Calculated properties

Task: estimate the r2SCAN result for the (001) surface of LaNb4O6 (P4/mmm).
Answer: vacuum work function 2.4 eV